Relaxed structures from a DFT study of randomly placed Ta atoms on Al sites in RuAl (Pm-3m); 11.8 per 100 lattice sites, or 24% of the Al sites

They can include metastable forms, forms that only their symmetry keeps from distorting, and reference structures, such as a clean host or a free molecule. Many lattices were held, and may come from another functional. Learned potentials proposed many of the starting structures, and made any amorphous part.

A periodic cell (81 Al, 106 Ru and 25 Ta atoms), relaxed in PBEsol with the lattice free:
212
Lattice="-0.0071 -12.0729 6.0385 3.0084 -6.0272 -12.0619 15.0729 3.026 3.017" pbc="T T T"
Al 4.531 -7.506 -10.561
Ru 6.041 -9.056 -9.073
Ru 3.016 -9.043 -9.071
Ru 3.004 -6.026 -9.073
Ru 6.052 -6.013 -9.056
Ru 12.082 -6.016 -9.052
Ru 9.032 -6.01 -9.042
Al 4.544 -10.584 -7.577
Al 7.513 -10.576 -7.563
Ta 4.56 -7.541 -7.601
Al 7.558 -7.535 -7.574
Al 10.555 -7.531 -7.576
Al 4.529 -4.526 -7.573
Al 10.577 -4.515 -7.562
Al 4.553 -13.607 -7.535
Al 13.529 -7.522 -7.537
Al 7.532 -4.528 -7.548
Al 13.545 -4.519 -7.542
Al 16.568 -4.498 -7.549
Ru 6.046 -9.061 -6.056
Ru 9.044 -9.058 -6.054
Ru 9.062 -6.034 -6.055
Ru 15.04 -3.026 -6.052
Ru 3.026 -18.066 -5.991
Ru 3.022 -15.094 -6
Ru 6.026 -15.079 -6.015
Ru 3.015 -12.074 -6.036
Ru 6.039 -12.069 -6.03
Ru 8.998 -12.073 -6.03
Ru 12.055 -12.098 -6.046
Ru 15.043 -9.051 -6.04
Ru 3.028 -9.045 -6.037
Ru 12.041 -9.031 -6.049
Ru 2.989 -6.036 -6.022
Ru 6.046 -6.033 -6.03
Ru 12.041 -6.036 -6.05
Ru 15.051 -6.017 -6.047
Ru 2.99 -3.011 -6.028
Ru 6.046 -3.025 -6.027
Ru 9.051 -3.005 -6.043
Ru 12.061 -3.02 -6.043
Ta 16.616 -10.636 -4.58
Al 13.531 -7.507 -4.554
Al 16.541 -4.504 -4.557
Ta 16.531 -1.498 -4.596
Al 4.541 -16.572 -4.485
Al 7.532 -16.568 -4.516
Al 10.562 -16.569 -4.49
Al 4.556 -13.578 -4.523
Al 7.507 -13.595 -4.507
Ta 10.51 -13.587 -4.505
Al 13.563 -13.592 -4.507
Ta 4.563 -10.568 -4.498
Al 7.555 -10.565 -4.523
Al 10.526 -10.558 -4.527
Ta 13.488 -10.562 -4.525
Al 4.534 -7.553 -4.495
Ta 7.571 -7.606 -4.524
Al 10.557 -7.527 -4.529
Ta 16.561 -7.492 -4.492
Ta 1.4 -4.493 -4.491
Ta 4.517 -4.516 -4.542
Ta 7.649 -4.534 -4.499
Al 10.6 -4.538 -4.52
Al 13.519 -4.528 -4.535
Ta 10.642 -1.512 -4.508
Al 13.552 -1.524 -4.512
Ru 3.015 -15.087 -3.011
Ru 6.031 -15.08 -2.994
Ru 9.018 -15.094 -2.985
Ru 12.069 -15.075 -3
Ru 15.038 -15.056 -2.987
Ru 6.07 -12.052 -2.989
Ru 9.009 -12.052 -2.991
Ru 12.068 -12.077 -2.994
Ru 15.043 -12.075 -3.001
Ru 2.996 -12.049 -2.994
Ru 3.018 -9.06 -2.984
Ru 6.035 -9.046 -2.978
Ru 9.052 -9.046 -2.999
Ru 12.046 -9.011 -3.015
Ru 15.05 -9.031 -3.02
Ru 2.994 -6.048 -3.001
Ru 6.03 -6.046 -2.994
Ru 9.058 -6.045 -2.989
Ru 12.056 -6.045 -3.014
Ru 15.025 -6.03 -3.015
Ru 2.995 -3.005 -3.007
Ru 6.03 -3.013 -2.987
Ru 9.051 -3.005 -2.98
Ru 12.074 -3.036 -2.977
Ru 15.034 -3.028 -3
Al 7.552 -13.578 -1.505
Al 10.552 -13.581 -1.502
Al 13.535 -13.581 -1.477
Al 16.547 -13.578 -1.514
Ta 4.531 -13.534 -1.517
Al 1.48 -10.554 -1.472
Ta 16.558 -10.56 -1.451
Al 4.511 -10.542 -1.463
Al 7.532 -10.52 -1.481
Ta 10.563 -10.525 -1.474
Al 13.553 -10.507 -1.497
Al 1.488 -7.582 -1.481
Al 4.517 -7.569 -1.455
Al 7.552 -7.543 -1.461
Al 10.564 -7.523 -1.459
Al 13.536 -7.517 -1.485
Al 16.548 -7.538 -1.472
Al 10.566 -4.565 -1.497
Al 13.523 -4.559 -1.464
Ta 16.536 -4.61 -1.492
Al 1.49 -4.529 -1.478
Al 7.543 -4.548 -1.467
Al 1.499 -1.451 -1.501
Al 7.555 -1.486 -1.475
Al 10.57 -1.498 -1.5
Al 13.521 -1.496 -1.509
Ta 4.486 -1.419 -1.463
Ta 4.494 -4.582 -1.398
Ru 3.005 -12.068 0.006
Ru 9.032 -12.058 0.016
Ru 15.005 -12.053 0.005
Ru 6.038 -12.033 0.014
Ru 12.083 -12.043 0
Ru 3.002 -9.053 -0.013
Ru 6.035 -9.05 0.01
Ru 9.037 -9.032 0.025
Ru 12.075 -9.022 0.021
Ru 15.046 -9.022 0.015
Ru 2.972 -6.058 0.02
Ru 6.042 -6.052 0.03
Ru 9.032 -6.033 0.01
Ru 12.057 -6.037 0.021
Ru 15.041 -6.047 0.033
Ru 2.988 -3.009 0.022
Ru 6.026 -3.014 0.009
Ru 9.054 -3.022 -0.015
Ru 12.028 -3.032 -0.008
Ru 15.059 -3.042 0.014
Ru 3.003 0.036 0.028
Ru 6.021 0.036 0.016
Ru 9.082 0.028 -0.015
Ru 12.039 0.037 -0.019
Ru 15.06 0.051 0.014
Ta 13.525 -1.532 1.444
Al 4.491 -13.552 1.513
Al 1.483 -13.532 1.495
Ta 7.512 -13.505 1.523
Al 1.507 -10.54 1.462
Al 4.494 -10.527 1.501
Al 7.55 -10.501 1.515
Al 10.566 -10.537 1.521
Al 13.537 -10.514 1.527
Al 16.531 -10.53 1.53
Al 1.509 -7.59 1.526
Al 4.484 -7.572 1.489
Al 7.538 -7.545 1.528
Al 10.571 -7.526 1.498
Al 4.518 -4.561 1.521
Al 10.541 -4.56 1.488
Al 13.522 -4.555 1.539
Al 1.525 -4.544 1.519
Al 7.549 -4.537 1.51
Al 4.511 -1.489 1.517
Ta 7.57 -1.494 1.534
Al 10.554 -1.504 1.493
Al 10.541 1.541 1.501
Ta 13.538 1.622 1.523
Al 13.538 -7.523 1.573
Ru 2.992 -12.054 2.998
Ru 9.064 -12.056 3.027
Ru 6.003 -12.037 3.012
Ru 12.077 -12.038 3.046
Ru 15.031 -12.046 3.023
Ru 2.999 -9.061 3.015
Ru 6.005 -9.045 3.001
Ru 9.056 -9.034 3.002
Ru 12.039 -9.042 3.023
Ru 15.059 -9.047 3.014
Ru 5.999 -6.059 2.993
Ru 0.012 -6.047 3.01
Ru 3.01 -6.05 3.01
Ru 9.046 -6.045 3.01
Ru 12.034 -6.021 3.04
Ru 15.056 -6.015 3.023
Ru 5.999 -3.021 2.997
Ru 9.091 -3.026 3.014
Ru 12.023 -3.03 3.029
Ru 15.075 -3.028 3.015
Ru 12.029 0.013 3.005
Ru 15.089 0.018 3.012
Al 1.515 -10.554 4.528
Al 4.47 -10.522 4.514
Ta 7.536 -10.514 4.531
Al 10.564 -10.517 4.508
Al 13.559 -10.491 4.544
Al 4.505 -7.561 4.502
Al 7.505 -7.552 4.501
Al 10.534 -7.543 4.479
Al 13.563 -7.546 4.498
Ta 7.528 -4.555 4.473
Al 10.544 -4.555 4.52
Al 13.561 -4.55 4.506
Ta 13.555 -1.51 4.488
Ru 5.994 -9.057 6.031
Ru 9.07 -9.032 6.032
Ru 12.023 -9.003 6.016
Ru 15.091 -9.013 6.023
Ru 12.036 -6.055 6.024
Ru 15.084 -6.064 6.014
Al 13.573 -7.549 7.545

A periodic cell (81 Al, 106 Ru and 25 Ta atoms), relaxed in PBEsol with the lattice free:
212
Lattice="-3.0203 6.0301 -12.0693 3.0198 -12.0545 -6.0318 -15.0942 -3.0121 -0.0004" pbc="T T T"
Al -10.557 -7.578 -16.599
Al -7.549 -7.582 -16.605
Al -4.528 -7.561 -16.561
Al -13.576 -7.524 -16.613
Al -7.554 -4.496 -16.585
Ta -4.522 -4.49 -16.63
Al -1.525 -4.522 -16.592
Ru -12.112 -9.054 -15.104
Ru -9.042 -9.078 -15.106
Ru -15.136 -6.056 -15.103
Ru -12.069 -6.034 -15.108
Ru -9.027 -6.034 -15.116
Ru -6.054 -6.023 -15.101
Ru -3.023 -6.027 -15.107
Ru 0.011 -6.003 -15.102
Ru -15.138 -3.011 -15.084
Ru -12.052 -3.025 -15.084
Ru -9.04 -2.993 -15.099
Ru -6.038 -2.998 -15.1
Ru -3.007 -3.001 -15.079
Ta -13.657 -4.571 -13.66
Al -10.6 -10.552 -13.58
Al -13.582 -10.517 -13.574
Ta -10.536 -7.66 -13.593
Al -13.585 -7.553 -13.588
Al -7.56 -7.548 -13.596
Al -4.544 -7.531 -13.598
Ta -1.458 -7.522 -13.593
Ta -10.482 -4.572 -13.579
Al -7.524 -4.531 -13.565
Al -1.53 -4.541 -13.579
Al -16.633 -1.525 -13.552
Al -13.601 -1.517 -13.56
Ta -10.564 -1.446 -13.555
Al -7.533 1.514 -13.561
Al -4.53 1.476 -13.552
Ta -4.523 -4.525 -13.51
Ta -7.473 -1.504 -13.512
Al -4.503 -1.5 -13.55
Al -1.537 -1.524 -13.548
Ru -6.051 -9.018 -12.083
Ru -3.026 -9.016 -12.073
Ru 0.037 -9.027 -12.072
Ru -15.129 -6.068 -12.059
Ru -12.073 -6.058 -12.069
Ru -6.061 -6.058 -12.063
Ru -9.037 -6.04 -12.058
Ru 0.014 -6.004 -12.056
Ru -15.109 -3.017 -12.063
Ru -12.071 -3.035 -12.059
Ru -15.118 0.019 -12.102
Ru -12.078 0.041 -12.074
Ru -3.013 -0.007 -12.056
Ru -15.113 3.027 -12.076
Ru -12.072 3.002 -12.076
Ru -9.057 3 -12.053
Ru -6.031 3.011 -12.054
Ru -2.999 2.996 -12.064
Ru -12.094 -9.052 -12.046
Ru -9.032 -9.08 -12.046
Ru -3.018 -6.055 -12.04
Ru -9.047 -3.007 -12.035
Ru -6.04 -3.015 -12.012
Ru -3.007 -3.016 -12.027
Ru -9.039 0.027 -12.049
Ru -6.015 0.028 -12.04
Ta -4.586 -10.503 -10.597
Al -10.532 -7.566 -10.555
Al -4.55 -7.514 -10.55
Ta -13.625 -4.595 -10.589
Al -10.546 -1.468 -10.57
Al -1.534 -1.499 -10.555
Ta -13.613 -1.401 -10.565
Al -16.624 1.512 -10.583
Al -10.555 1.519 -10.56
Al -1.515 1.514 -10.568
Al -13.631 1.556 -10.58
Al -4.5 4.505 -10.558
Al -13.59 -10.551 -10.539
Al -10.589 -10.539 -10.546
Al -7.548 -10.53 -10.54
Al -13.592 -7.569 -10.55
Al -7.552 -7.536 -10.537
Al -1.471 -7.515 -10.544
Al -10.553 -4.557 -10.539
Al -7.518 -4.553 -10.53
Al -4.548 -4.568 -10.523
Al -1.538 -4.568 -10.541
Al -7.525 -1.468 -10.512
Al -4.527 -1.483 -10.546
Al -7.53 1.531 -10.546
Al -4.512 1.525 -10.548
Ru -12.09 -12.081 -9.062
Ru -12.085 -9.019 -9.066
Ru -9.035 -9.05 -9.051
Ru -3.022 -9.021 -9.057
Ru -12.066 -6.051 -9.05
Ru -3.021 -6.057 -9.051
Ru 0 -6.023 -9.055
Ru -15.105 -3.004 -9.053
Ru -12.082 -3.012 -9.08
Ru -9.049 -3.018 -9.082
Ru -6.033 -3.007 -9.066
Ru -3.037 -3.043 -9.078
Ru -9.039 0.039 -9.067
Ru -3.019 0.03 -9.064
Ru -12.083 0.056 -9.058
Ru -9.059 3.021 -9.053
Ru -6.033 3.023 -9.055
Ru -2.989 3.005 -9.066
Ru -9.052 -12.054 -9.035
Ru -6.019 -12.054 -9.023
Ru -6.053 -9.031 -9.035
Ru 0.01 -9.03 -9.035
Ru -9.064 -6.031 -9.049
Ru -6.046 -6.049 -9.045
Ru -0.025 -3.042 -9.038
Ru -15.119 0.023 -9.048
Ru -6.03 0.027 -9.049
Al -13.576 -10.541 -7.574
Al -13.6 -7.568 -7.571
Al -10.539 -7.56 -7.566
Al -7.553 -7.523 -7.558
Al -4.555 -7.518 -7.571
Al -1.548 -4.578 -7.554
Ta -13.561 -4.523 -7.553
Al -10.529 -4.531 -7.571
Al -7.518 -4.519 -7.589
Al -4.542 -4.535 -7.57
Ta -10.549 -1.464 -7.642
Al -7.529 -1.498 -7.592
Al -4.54 -1.489 -7.6
Ta -1.606 -1.528 -7.57
Al -7.532 1.537 -7.579
Al -4.525 1.52 -7.563
Al -10.579 -13.531 -7.503
Al -7.541 -10.554 -7.528
Ta -10.593 -10.545 -7.545
Ta -4.541 -10.509 -7.453
Al -1.5 -10.521 -7.543
Al 1.496 -10.524 -7.518
Al -1.49 -7.51 -7.543
Al -13.614 -1.457 -7.547
Al -10.544 1.543 -7.549
Al -1.52 1.535 -7.545
Ru -3.041 -6.055 -6.051
Ru -6.026 -6.037 -6.053
Ru -9.049 -2.992 -6.055
Ru -6.013 -2.982 -6.066
Ru -9.051 0.005 -6.069
Ru -12.078 -15.035 -6.016
Ru -12.108 -12.062 -6.02
Ru -9.039 -12.061 -6.017
Ru -6.042 -12.064 -6.003
Ru -3.035 -12.07 -6.003
Ru 0.007 -12.06 -6.022
Ru -12.107 -9.032 -6.045
Ru -9.017 -9.034 -6.02
Ru -6.061 -9.005 -5.996
Ru -3.022 -8.993 -6.03
Ru 0.013 -9.018 -6.049
Ru -12.083 -6.042 -6.042
Ru -9.053 -6.022 -6.044
Ru 0.019 -6.033 -6.048
Ru -15.099 -3.002 -6.042
Ru -12.078 -2.989 -6.04
Ru -3.054 -3.02 -6.041
Ru 0.004 -3.03 -6.05
Ru -15.101 0.007 -6.032
Ru -12.076 0.027 -6.049
Ru -6.04 0.007 -6.045
Ru -3.021 0.012 -6.038
Al -10.592 -10.579 -4.562
Ta -7.466 -4.509 -4.573
Al -7.542 -10.567 -4.541
Al -13.598 -7.552 -4.528
Ta -10.565 -7.612 -4.536
Al -7.53 -7.503 -4.524
Al -4.526 -7.504 -4.532
Al -1.479 -7.512 -4.516
Al 1.508 -7.535 -4.537
Ta -1.513 -4.57 -4.546
Ta -10.578 -4.511 -4.519
Al -4.521 -4.534 -4.546
Al -13.584 -1.455 -4.54
Al -7.524 -1.507 -4.542
Al -4.523 -1.503 -4.538
Al -1.542 -1.507 -4.531
Ta -10.559 -1.422 -4.492
Ta -4.491 1.539 -4.536
Al -1.508 1.523 -4.536
Ta -13.666 -4.504 -4.445
Ru -12.086 -6.034 -2.992
Ru -9.065 -6.01 -3.007
Ru -6.012 -6.018 -3.007
Ru -3.019 -6.026 -3.011
Ru 0.018 -6.042 -3
Ru -15.102 -2.959 -3.012
Ru -12.09 -2.989 -2.994
Ru -9.044 -3.007 -3.009
Ru -6.026 -3.004 -3.021
Ru -3.024 -3.02 -3.015
Ru 0.011 -3.043 -2.999
Ru -6.06 0.003 -3.019
Ru -3.002 -0.003 -3.006
Al -13.592 -4.487 -1.46
Al -10.575 -4.493 -1.481
Al -7.516 -4.484 -1.497
Al -10.569 -1.509 -1.454
Al -7.564 -1.525 -1.473
Ta -4.557 -1.512 -1.473
Ta -1.44 -1.525 -1.479

A periodic cell (81 Al, 106 Ru and 25 Ta atoms), relaxed in PBEsol with the lattice free:
212
Lattice="0.001 -6.0236 12.0658 -9.0486 9.0355 6.0322 -12.072 -9.0401 -3.0199" pbc="T T T"
Ta -13.512 -7.608 -1.497
Al -10.533 -7.554 -1.485
Ru -12.049 -9.072 0.028
Ru -15.082 -6.03 0.033
Ru -12.063 -6.023 0.009
Ru -9.023 -6.032 0.01
Ru -9.028 -2.974 0.002
Ru -6.04 -2.986 -0.001
Al -13.571 -7.572 1.501
Al -10.537 -7.562 1.501
Al -16.6 -4.48 1.508
Al -13.574 -4.481 1.508
Ta -10.525 -4.477 1.497
Al -7.516 -4.485 1.505
Al -4.554 -4.484 1.489
Al -13.586 -1.472 1.485
Al -10.549 -1.49 1.509
Al -7.536 -1.503 1.522
Al -4.537 -1.51 1.512
Al -1.534 -1.514 1.537
Ta -4.511 1.458 1.556
Ru -12.07 -12.033 3.014
Ru -12.063 -9.067 2.998
Ru -9.016 -9.055 3.006
Ru -15.082 -6.035 2.982
Ru -12.067 -6.034 2.996
Ru -9.032 -6.028 3.007
Ru -6.011 -6.031 2.993
Ru -18.106 -2.964 3.018
Ru -15.058 -2.988 2.996
Ru -12.089 -2.985 3.009
Ru -9.043 -2.989 3.028
Ru -6.017 -2.986 3.005
Ru -3.048 -2.995 3.032
Ru -18.081 -0.023 3.03
Ru -15.104 -0.014 2.999
Ru -12.065 -0.019 3.011
Ru -9.079 -0.026 3.044
Ru -6.048 -0.029 3.042
Ru -9.086 3.011 3.011
Ru -6.023 3.004 3.021
Ru -3.023 -0.034 3.052
Al -10.545 -10.555 4.526
Al -13.583 -10.546 4.511
Ta -13.572 -7.573 4.539
Ta -10.486 -7.61 4.532
Al -7.509 -7.537 4.519
Ta -16.575 -4.453 4.513
Al -13.599 -4.528 4.511
Ta -7.439 -4.524 4.521
Al -4.512 -4.503 4.54
Al -19.587 -1.486 4.541
Al -16.551 -1.484 4.544
Al -13.599 -1.489 4.527
Al -10.584 -1.498 4.546
Al -7.553 -1.516 4.536
Al -1.516 -1.539 4.525
Al -16.592 1.466 4.547
Ta -13.624 1.487 4.507
Al -10.567 1.483 4.529
Al -7.552 1.499 4.507
Al -4.543 1.48 4.543
Al -13.612 4.526 4.532
Ta -10.625 4.549 4.498
Ta -7.519 4.562 4.505
Ta -10.605 -4.468 4.59
Al -4.548 -1.537 4.564
Ru -12.078 -12.038 6.047
Ru -15.094 -9.066 6.047
Ru -9.017 -9.067 6.049
Ru -15.09 -6.028 6.045
Ru -9.043 -6.022 6.044
Ru -18.093 -2.974 6.028
Ru -9.03 -3.017 6.044
Ru -3.008 -3.01 6.044
Ru -18.094 -0.001 6.042
Ru -12.085 -0.003 6.037
Ru -9.052 0.008 6.033
Ru -6.066 -0.019 6.013
Ru -3.014 -0.026 6.009
Ru -15.106 3.022 6.05
Ru -12.085 3.01 6.045
Ru -9.06 3.009 6.03
Ru -6.038 3.011 6.02
Ru -12.085 6.051 6.028
Ru -9.047 6.062 6.035
Ru -9.041 8.989 6.027
Ru -12.068 -9.074 6.063
Ru -12.078 -6.034 6.059
Ru -6.013 -6.035 6.055
Ru -15.06 -3.004 6.053
Ru -12.122 -3.006 6.051
Ru -6.023 -2.995 6.069
Ru -15.091 -0.015 6.053
Al -10.525 -10.552 7.527
Al -10.532 -7.55 7.531
Al -16.611 -7.544 7.514
Al -7.532 -7.532 7.52
Al -4.539 -7.534 7.533
Al -16.598 -4.503 7.537
Al -4.509 -4.508 7.526
Al -1.518 -4.512 7.537
Al -16.575 -1.498 7.527
Ta -10.558 -1.493 7.542
Al -7.538 -1.491 7.531
Al -4.505 -1.516 7.546
Ta -4.563 1.44 7.524
Al -16.569 1.477 7.547
Al -13.598 1.483 7.53
Al -10.594 1.504 7.522
Al -7.542 1.499 7.526
Al -7.536 4.541 7.521
Al -13.588 -10.55 7.553
Al -13.6 -7.547 7.553
Al -13.593 -4.516 7.564
Al -10.562 -4.53 7.568
Al -7.529 -4.522 7.551
Al -19.569 -1.498 7.564
Al -13.603 -1.487 7.564
Ta -10.583 4.545 7.605
Ru -12.082 -12.041 9.048
Ru -15.116 -9.036 9.012
Ru -12.064 -9.031 9.016
Ru -9.018 -9.015 9.022
Ru -12.064 -6.051 9.005
Ru -2.994 -6.055 9.026
Ru -18.088 -6.038 9.031
Ru -15.115 -6.042 9.004
Ru -9.048 -6.025 9.026
Ru -6.048 -6.037 9.018
Ru -18.066 -2.993 9.048
Ru -15.101 -3.006 9.039
Ru -12.071 -3.01 9.049
Ru -9.057 -3.032 9.038
Ru -6.047 -3.004 9.022
Ru -2.997 -2.994 9.046
Ru -9.03 0.028 9.038
Ru -12.123 3.011 9.038
Ru -9.036 2.99 9.035
Ru -6.035 3.002 9.036
Ru -9.043 6.06 9.046
Ru -8.984 -12.058 9.052
Ru -6.048 -9.019 9.057
Ru -15.071 0.005 9.052
Ru -12.099 0.003 9.05
Ru -6.053 -0.013 9.055
Ta -10.48 -10.52 10.486
Al -16.563 -7.532 10.535
Al -13.601 -7.507 10.528
Al -10.563 -7.525 10.514
Al -7.547 -7.511 10.532
Al -4.546 -7.541 10.522
Al -10.564 -4.562 10.532
Al -16.588 -4.54 10.535
Ta -13.585 -4.545 10.546
Ta -4.53 -4.548 10.457
Al -1.51 -4.536 10.534
Al -16.557 -1.486 10.546
Al -10.574 -1.492 10.54
Ta -10.6 1.517 10.549
Ta -7.538 4.554 10.528
Ta -13.636 -10.464 10.572
Al -7.509 -10.508 10.581
Ta -19.599 -4.513 10.576
Al -7.549 -4.549 10.552
Al -13.599 -1.514 10.558
Ta -7.568 -1.518 10.579
Al -4.541 -1.512 10.553
Al -13.604 1.505 10.585
Al -7.526 1.498 10.594
Al -10.573 4.529 10.58
Ru -9.075 -6.054 12.042
Ru -15.103 -9.017 12.078
Ru -12.064 -9.001 12.056
Ru -12.052 -6.053 12.059
Ru -3.016 -6.053 12.059
Ru -18.075 -6.045 12.056
Ru -15.107 -6.04 12.061
Ru -6.039 -6.048 12.06
Ru -18.063 -2.999 12.07
Ru -15.128 -3.021 12.063
Ru -12.036 -3.014 12.059
Ru -9.097 -3.018 12.057
Ru -6.013 -3.031 12.082
Ru -3.015 -3.021 12.062
Ru -15.096 0.008 12.054
Ru -12.077 -0.009 12.061
Ru -9.06 0.009 12.092
Ru -6.023 -0.002 12.074
Ru -12.083 3.018 12.077
Ru -9.048 3.008 12.074
Al -13.592 -4.552 13.544
Al -16.604 -7.543 13.582
Al -16.576 -4.558 13.558
Al -10.592 -4.565 13.567
Ta -7.621 -4.562 13.569
Ta -19.57 -4.538 13.626
Al -16.578 -1.48 13.587
Ta -13.61 -1.516 13.573
Al -10.559 -1.479 13.564
Al -7.536 -1.506 13.582
Al -4.531 -1.497 13.575
Al -10.578 1.507 13.552
Al -7.517 1.514 13.559
Ru -15.126 -3.02 15.077
Ru -12.061 -3.035 15.057
Ru -12.081 0.035 15.066
Ru -9.054 0.025 15.056
Ru -6.013 0.021 15.055
Ru -9.062 2.993 15.078
Al -7.521 1.516 16.547
Al -10.557 1.506 16.587
